Calculated properties

Cd2SiAs2Br2 (001) surface (P-4m2); r²SCAN+rVV10; surface energy γ: 0.1 J/m²